Calculated properties

crystal & symmetry & case & method & result \\
\hline
ordered Zr$_{0.75}$Ti$_{0.25}$O$_{2}$ & Amm2 & at 12 GPa & DFT-LDA & conduction-band effective mass 1.13 m_e \\
TaNbC2 & P-6m2 & - & DFT (PBEsol) & volume 12.9 Å³ per atom \\
GaSc$_{6}$AlN$_{8}$ & Pmm2 & - & DFT (PBE) & ρ$_{calc}$ 4.516 g/cc; mean nearest-neighbor separation 2.189 Å; a 3.135 Å; lattice parameter b 4.496 Å; unit-cell edge length c 12.48 Å; mean distance d$_{avg}$ of the 6 nearest atoms from the Ga site 2.202 Å \\
ordered Ge$_{0.25}$Si$_{0.75}$O$_{2}$ & Cmmm & - & MACE-MPA-0 (machine-learned potential) & volume 8.5 Å³ per atom \\